Computed values

At the HSE06 level, a Ga-site vacancy near the interface of Al2O3 on GaAs(001) terminated by Ga (interface 1 (Al2O3 on the upper cation-terminated (001) face of GaAs), 0.8 Å into GaAs, bonded to 2 As + 2 O) (remark: one site in one model; a metastable level; includes a wider rearrangement of the stack; not converged with the cell's size; this method missed its lab check; includes rebonding) shows a vertical level above valence band of GaAs (charge +1 to 0) of 1.08 eV, a relaxation energy after the vertical transition (charge +1 to 0) of 0.52 eV and a mass-weighted displacement ΔQ between the charge states (+1/0) of 20.4 amu^½ Å.